{"formula": "a-HfO2 with 6.7 F/nm²", "case": "MoCl5 adsorbed on a full inhibitor layer of butanethiol (bound by BuSH + F* → C4H9S* + HF; 4.2 per nm²), cell footprint 1.19 nm²", "xc": "transition-state theory on optB88-vdW//r²SCAN+rVV10", "remark": "not checked against measurements; one patch of a glass that a learned potential made; the slab has a lower form; with estimated vibrations", "molecular desorption activation energy from the local Arrhenius slope at 400 °C [eV]": 0.81, "log10 of the first-order rate constant for molecular desorption in s⁻¹ at 250 °C": 8.7, "log10 of the first-order rate constant for molecular desorption in s⁻¹ at 400 °C": 10.5, "log10 of the first-order rate constant for molecular desorption in s⁻¹ at 550 °C": 11.6}
{"formula": "bare (100) face of TiN", "case": "bis(ethylcyclopentadienyl)ruthenium adsorbed on a full inhibitor layer of benzaldehyde (bound by benzaldehyde → benzaldehyde*; 2.2 per nm²), less one molecule per cell,, cell footprint 1.78 nm²", "xc": "transition-state theory on optB88-vdW//r²SCAN+rVV10", "remark": "not checked against measurements; with estimated vibrations", "molecular desorption activation energy from the local Arrhenius slope at 250 °C [eV]": 1.60, "log10 of the first-order rate constant for molecular desorption in s⁻¹ at 150 °C": -0.8, "log10 of the first-order rate constant for molecular desorption in s⁻¹ at 250 °C": 2.9, "log10 of the first-order rate constant for molecular desorption in s⁻¹ at 350 °C": 5.3}